hydroxylated (001) face of monoclinic-phase HfO₂ bearing 7.6 bridging OH groups per square nanometer, surface Hf atom (bonded to 6 O, and to O of the adsorbate; 1.1 Å below the adsorbate-free surface's top heavy atom; one of 2 alike) beside intact adsorbed CO2, adsorbed at an areal density of 0.95/nm² / r2SCAN ΔSCF on r2SCAN+rVV10 geometries (remark: its lab check passed, but had no case like this; its calibration, in a metal, may not carry over; a bond of the surface opens; less sure for a transition metal in a compound) / Hf 4f7/2 binding energy (referenced to the vacuum level of the adsorbate-free surface, calibrated to one measured line) 21.61 eV